The reaction RuCpEt(CO)2 → Ru(C5H5)(CO)2* + Et* (RuCpEt(CO)2 = dicarbonyl(cyclopentadienyl)(ethyl)ruthenium) on model Ru native oxide: disordered RuO<sub>2</sub> overlayer on Ru(0001), 3.8 OH per nm² (at a gas pressure of 10 Pa, in a 1.57 nm² simulation cell) was studied in transition-state theory on optB88-vdW//r²SCAN+rVV10 (remark: r2SCAN+rVV10 missed its lab check on sticking probabilities; its electronic state is in doubt; one patch of a glass that a learned potential made; with estimated vibrations), where its log10 of the surface reaction rate constant relative to the adsorbed state, k in s⁻¹, T = 250 °C equals 5.4.
The reaction Mo(NMe2)3* + H2 → MoH(NMe2)2* + HNMe2 on β-Si3N4(0001) with 6.0 OH and 6.0 NH per nm², carrying the product of O-H* + Mo(NMe2)4 → O-Mo(NMe2)3* + HNMe2 (at a gas pressure of 10 Pa, in a 1.50 nm² simulation cell) was studied in transition-state theory on ωB97M-V//r²SCAN+rVV10 (remark: not checked against measurements; a bond of the adsorbed molecule is much longer than in the gas; the precursor's own reaction is doubtful; the slab has a lower form), where its log10 of the site-normalised net rate (s⁻¹) at 150 °C, parallel reactions not considered equals -11.5, its log10 of the site-normalised net rate (s⁻¹) at 250 °C, parallel reactions not considered equals -8.8, its log10 of the site-normalised net rate (s⁻¹) at 350 °C, parallel reactions not considered equals -7.0 and its log10 of the site-normalised net rate (s⁻¹) at 450 °C, parallel reactions not considered equals -5.7.
Within transition-state theory on rev-vdW-DF2//r²SCAN+rVV10, the reaction [C4H10O3P]H* + Hf(NMe2)4 → [C4H10O3P]Hf(NMe2)3* + HNMe2 (Hf(NMe2)4 = tetrakis(dimethylamido)hafnium) at a full inhibitor layer of butylphosphonic acid (bound by BuPO3H2 + OH* → PC4H10O3* + H2O; 4.5 per nm²), less one molecule per cell, on hydroxylated m-ZrO<sub>2</sub>(-111) surface (4.5 bridging OH/nm²) (at a gas pressure of 10 Pa, in a 1.33 nm² simulation cell) (remark: not checked against measurements; a chelated product may be lower; the reference layer relaxed to a lower form; the top may be a constrained point on the way into the layer; with estimated vibrations) is found to have a log10 of the site-normalised net rate (s⁻¹) at 150 °C, parallel reactions not considered of 1.8, a log10 of the site-normalised net rate (s⁻¹) at 250 °C, parallel reactions not considered of 0.6 and a log10 of the site-normalised net rate (s⁻¹) at 350 °C, parallel reactions not considered of -0.1.
The reaction HfCp(NMe2)3 → Hf(C5H5)(NMe2)2* + NMe2* (with further changes of bonds; HfCp(NMe2)3 = (cyclopentadienyl)tris(dimethylamido)hafnium) on bare NiSi(010) surface, indexed in Pnma with b as the shortest axis (at a gas pressure of 10 Pa, in a 1.13 nm² simulation cell) was studied in transition-state theory on r²SCAN+rVV10 (remark: this method missed its lab check on sticking probabilities; crowded by its periodic images; the slab has a lower form), where its log10 A (s⁻¹), reaction from the adsorbed state, 250 °C equals 11.3 and its log10 of the surface reaction rate constant relative to the adsorbed state, k in s⁻¹, T = 250 °C equals 9.6.
Within transition-state theory on r²SCAN+rVV10, bis(N,N'-diisopropylacetamidinato)cobalt adsorbed on a full inhibitor layer of (dimethylamino)trimethylsilane (bound by SiMe3(NMe2) + H* → SiC3H9* + C2H7N; 2.8 per nm²) on a-SiO<sub>2</sub> slab with 4.1 surface OH per nm² (at a gas pressure of 10 Pa, in a 1.45 nm² simulation cell) (remark: not checked against measurements; one patch of a glass that a learned potential made; the slab has a lower form; with estimated vibrations) is found to have a log10 θ<sub>mol</sub>,eq (fractional, non-reactive) at 250 °C of -9.2.
Within transition-state theory on HSE06-D3(BJ)//r²SCAN+rVV10, the reaction [C6H6N]H* + Hf(NMe2)4 → [C6H6N]Hf(NMe2)3* + HNMe2 (Hf(NMe2)4 = tetrakis(dimethylamido)hafnium) at a full inhibitor layer of aniline (bound by aniline → aniline*; 0.9 per nm²) on amorphous Al<sub>2</sub>O<sub>3</sub> surface with 7.2 F atoms per nm² (at a gas pressure of 10 Pa, in a 1.11 nm² simulation cell) (remark: not checked against measurements; an unconfirmed saddle; one patch of a glass that a learned potential made; the slab has a lower form; with estimated vibrations) is found to have an Arrhenius activation energy referenced to the adsorbed state at 250 °C of 0.54 eV, a log10 of the surface reaction rate constant relative to the adsorbed state, k in s⁻¹, T = 250 °C of 7.9, a log10 k<sub>r</sub> (reverse reaction, k<sub>r</sub> in s⁻¹) at 250 °C of 7.8 and a log10 of the reaction probability at 250 °C of -0.1.
Tricarbonyl(trimethylenemethane)ruthenium adsorbed on a full inhibitor layer of HCOOH (bound by HCOOH → CHO2* + ½ H2; 6.7 per nm²) on bare Cu(111) (1.48 nm² cell) was studied in rev-vdW-DF2//r²SCAN+rVV10 (remark: not checked against measurements), where its molecular ΔE<sub>ads</sub> (negative for binding) equals -0.44 eV.
The reaction O-H* + MoO2Cl2 → O-MoO2Cl* + HCl at a full inhibitor layer of bis(dimethylamino)dimethylsilane (bound by SiMe2(NMe2)2 + H* → SiC4H12N* + C2H7N; 2.0 per nm²) on amorphous MoO3 with 4.1 OH per nm² (a model of molybdenum's native oxide) (1.46 nm² cell, gas at 10 Pa) was studied in transition-state theory on HSE06-D3(BJ)//r²SCAN+rVV10 (remark: not checked against measurements; from a constrained structure, not a true saddle; one patch of a glass that a learned potential made; with estimated vibrations), where its Arrhenius activation energy referenced to the adsorbed state at 400 °C equals 1.03 eV, its log10 of the surface reaction rate constant relative to the adsorbed state, k in s⁻¹, T = 400 °C equals 5.5, its log10 k<sub>r</sub> (reverse reaction, k<sub>r</sub> in s⁻¹) at 400 °C equals 7.9 and its log10 of the reaction probability at 400 °C equals -7.2.
The reaction Ru(dmbd)(CO)3 → Ru(dmbd)(CO)2* + CO (Ru(dmbd)(CO)3 = tricarbonyl(2,3-dimethylbutadiene)ruthenium) on Si(110), with one H on each top Si atom (1.25 nm² cell, gas at 10 Pa) was studied in transition-state theory on optB88-vdW//r²SCAN+rVV10 (remark: r2SCAN+rVV10 missed its lab check on sticking probabilities), where its Arrhenius activation energy referenced to the adsorbed state at 250 °C equals 1.50 eV, its log10 of the surface reaction rate constant relative to the adsorbed state, k in s⁻¹, T = 250 °C equals -1.1, its log10 k<sub>r</sub> (reverse reaction, k<sub>r</sub> in s⁻¹) at 250 °C equals 8.4 and its log10 of the reaction probability at 250 °C equals -13.8.
Within transition-state theory on HSE06-D3(BJ)//r²SCAN+rVV10, the reaction [C6H6N]* + LaCp3 → C5H5* + [C6H6N]La(C5H5)2 (LaCp3 = tris(cyclopentadienyl)lanthanum) at a full inhibitor layer of aniline (bound by aniline + OH* → C6H6N* + H2O; 4.2 per nm²) on a-HfO<sub>2</sub> slab with 6.7 surface OH per nm² (at a gas pressure of 10 Pa, in a 1.19 nm² simulation cell) (remark: not checked against measurements; from a constrained structure, not a true saddle; one patch of a glass that a learned potential made; the constraint may raise the top; with estimated vibrations) is found to have an Arrhenius activation energy referenced to the adsorbed state at 250 °C of 2.33 eV, a log10 of the surface reaction rate constant relative to the adsorbed state, k in s⁻¹, T = 250 °C of -10.9, a log10 k<sub>r</sub> (reverse reaction, k<sub>r</sub> in s⁻¹) at 250 °C of 2.2 and a log10 of the reaction probability at 250 °C of -20.6.
The reaction [C4H9S]* + AlMe2(OiPr) → Me* + [C4H9S]AlMe(OiPr) (AlMe2(OiPr) = isopropoxodimethylaluminium) at a full inhibitor layer of butanethiol (bound by BuSH → C4H9S* + ½ H2; 6.1 per nm²), less one molecule per cell, on bare W(110) slab (lateral cell area: 1.48 nm²) was studied in optB88-vdW//r²SCAN+rVV10 (remark: not checked against measurements; from a constrained structure, not a true saddle; the reference layer relaxed to a lower form), where its apparent barrier (transition state vs. separated reactants) equals 0.31 eV and its ΔE‡ (from the adsorbed state) equals 1.06 eV.
H2 adsorbed on a full inhibitor layer of 1,3-dimethylimidazol-2-ylidene (bound by IMe → C5H7N2* + ½ H2; 3.4 per nm²) on bare (100) face of TiN (lateral cell area: 1.78 nm²) was studied in transition-state theory on rev-vdW-DF2//r²SCAN+rVV10 (remark: r2SCAN+rVV10 missed its lab check on layers' densities and losses), where its log10 of the molecular desorption rate constant in s⁻¹ at 350 °C equals 13.0 and its log10 of the molecular desorption rate constant in s⁻¹ at 450 °C equals 13.0.
The reaction [C6H5N]H* + Si(NCO)4 → [C6H5N]Si(NCO)3* + HNCO at a full inhibitor layer of aniline (bound by aniline → C6H6N* + ½ H2; 2.6 per nm²) on bare Mo(110) (1.54 nm² cell, gas at 10 Pa) was studied in transition-state theory on rev-vdW-DF2//r²SCAN+rVV10 (remark: not checked against measurements; a higher saddle may lie on the way; no saddle was found; the products lie above the transition state; with estimated vibrations), where its log10 of the site-normalised net rate (s⁻¹) at 150 °C, parallel reactions not considered equals -10.4, its log10 of the site-normalised net rate (s⁻¹) at 250 °C, parallel reactions not considered equals -9.6 and its log10 of the site-normalised net rate (s⁻¹) at 350 °C, parallel reactions not considered equals -9.0.
Within ωB97M-V//r²SCAN+rVV10, Si3H8 adsorbed on Cl-terminated Si<sub>0.5</sub>Ge<sub>0.5</sub>(100)-(2×1) (one Cl per dimer atom) (lateral cell area: 1.22 nm²) (remark: not checked against measurements; one random arrangement of the alloy) is found to have a molecular ΔE<sub>ads</sub> (negative for binding) of -0.39 eV.
Within r²SCAN+rVV10, tetrakis(dimethylamido)hafnium adsorbed on a full inhibitor layer of butanethiol (bound by BuSH → C4H9S* + ½ H2; 6.5 per nm²), less one molecule per cell, on bare NiAl(110) (0.92 nm² cell) (remark: the reference layer relaxed to a lower form) is found to have a shortest H···H distance between the molecule and an inhibitor of 2.22 Å, a Δz of the precursor's Hf from the undisturbed layer's top heavy atom, positive above it of 2.6 Å and an adsorbate net charge from Bader analysis of 0.02 e.
Within transition-state theory on r²SCAN+rVV10, the reaction Hf(NMe2)4 → C8H23HfN4* + H* (by C-H scission; Hf(NMe2)4 = tetrakis(dimethylamido)hafnium) at a full inhibitor layer of diethyl disulfide (bound by Et2S2 → 2 C2H5S*; 2.5 per nm²), less one molecule per cell, on bare Ru(0001) (1.57 nm² cell, gas at 10 Pa) (remark: not checked against measurements; an unconfirmed saddle; assumes that the H is carried off; no path to this product was searched; with estimated vibrations) is found to have a log10 of the site-normalised net rate (s⁻¹) at 150 °C, parallel reactions not considered of 2.0, a log10 of the site-normalised net rate (s⁻¹) at 250 °C, parallel reactions not considered of 0.3 and a log10 of the site-normalised net rate (s⁻¹) at 350 °C, parallel reactions not considered of -0.8.
Within transition-state theory on rev-vdW-DF2//r²SCAN+rVV10, tetrakis(tert-butoxo)hafnium adsorbed on hydrogen-terminated 4H-SiC(0001) surface with one H bonded to each topmost Si (at a gas pressure of 10 Pa, in a 1.56 nm² simulation cell) (remark: not checked against measurements; on the hexagonally stacked one of this polytype's two terraces) is found to have a log10 θ<sub>mol</sub>,eq (fractional, non-reactive) at 250 °C of -9.4.
Within transition-state theory on rev-vdW-DF2//r²SCAN+rVV10, the reaction MoO2Cl2 → MoO2Cl* + Cl* at a full inhibitor layer of (dimethylamino)trimethylsilane (bound by SiMe3(NMe2) → SiC5H14N* + ½ H2; 1.9 per nm²) on bare c-TaN(100) (distorted) (at a gas pressure of 10 Pa, in a 1.54 nm² simulation cell) (remark: not checked against measurements; an unconfirmed saddle; its electronic state is in doubt; the ideal slab's distortion is peculiar to this cell; with estimated vibrations) is found to have a log10 of the surface reaction rate constant relative to the adsorbed state, k in s⁻¹, T = 400 °C of 10.9, a log10 k<sub>r</sub> (reverse reaction, k<sub>r</sub> in s⁻¹) at 400 °C of 10.3 and a log10 of the forward rate per site in s⁻¹ at 400 °C, ignoring the reverse reaction of 4.2.
The reaction [C6H6N]* + Ru(tmm)(CO)3 → [C6H6N]Ru(tmm)(CO)2* + CO (Ru(tmm)(CO)3 = tricarbonyl(trimethylenemethane)ruthenium) at a full inhibitor layer of aniline (bound by aniline + OH* → C6H6N* + H2O; 4.3 per nm²), less one molecule per cell, on a-InGaZnO<sub>4</sub> slab with 6.9 surface OH per nm² (at a gas pressure of 10 Pa, in a 1.16 nm² simulation cell) was studied in transition-state theory on rev-vdW-DF2//r²SCAN+rVV10 (remark: not checked against measurements; a higher saddle may lie on the way; a spectator ligand has slipped on or left its metal; one patch of a glass that a learned potential made; the slab has a lower form; with estimated vibrations), where its log10 of the site-normalised net rate (s⁻¹) at 150 °C, parallel reactions not considered equals -33.5, its log10 of the site-normalised net rate (s⁻¹) at 250 °C, parallel reactions not considered equals -27.3 and its log10 of the site-normalised net rate (s⁻¹) at 350 °C, parallel reactions not considered equals -23.0.
The reaction Co(CO)3(NO) → Co(CO)3* + NO* on bare Co(0001) slab (lateral cell area: 0.84 nm²) was studied in optB88-vdW//r²SCAN+rVV10 (remark: not checked against measurements), where its E(adsorbed products) − E(separated reactants), with the surface annealed equals -2.53 eV.